[r2SCAN] AlHf₆Sn [P4/mmm, no. 123]: n(Hf 5d) per atom summed over filled states = 3.1, barycentre of the filled part of the Hf 5d band referenced to the Fermi energy = -1.76 eV, n(Al 3p) per atom summed over filled states = 2.4, barycentre of the filled part of the Al 3p band referenced to the Fermi energy = -2.65 eV, n(Sn 5s) per atom summed over filled states = 1.2, barycentre of the filled part of the Sn 5s band referenced to the Fermi energy = -8.52 eV
[r2SCAN+U] As₂O₆PuRb₂ [P3̄m1, no. 164]: n(As 4s) per atom summed over filled states = 1.2, VBM-referenced center of mass of the occupied As 4s partial DOS = -7.22 eV, n(As 4p) per atom summed over filled states = 1.8, VBM-referenced center of mass of the occupied As 4p partial DOS = -3.76 eV, n(O 2p) per atom summed over filled states = 4.9, VBM-referenced center of mass of the occupied O 2p partial DOS = -2.77 eV